DFT results

| formula | system | functional | remark | summed spin population Σρ(Co) [electrons] | summed spin population Σρ(O) [electrons] | summed spin population Σρ(Zr) [electrons] |
|---|---|---|---|---|---|---|
| m-ZrO2 | cobalt-on-zirconium substitution (CoZr), charge +1, spin 2, about C1 symmetry | DD-PBE0 on HSE06 geometries | a lower, rearranged state exists; the ground state is unsure | 2.54 | 1.47 | 0.00 |